First-principles data

Compound, System, Method, Remark, Energy of the segregated solute minus that of the solute on a substitutional site in bulk WSi2 [eV]
Mo substituting for W at the (103)[010] symmetric tilt grain boundary in C11b WSi2, "substituting for W 2.0 Å from the boundary plane, one solute atom per 1.00 nm²", r2SCAN, not checked against measurements, -0.03